DFT results

At the HISS level, a Si dangling bond (backed by three C) with added SH near the interface of nitrided SiO2 on the polar faces of 4H-SiC (d = 0.7 Å into 4H-SiC, interface 1, 4H-SiC (0001) (Si face)/nitrided SiO2) (remark: one site in one model; shallow levels aren't counted; a lower structure may be missing; its depth differs with its charge) shows a stable charge across the gap of 4H-SiC of 0.00 e.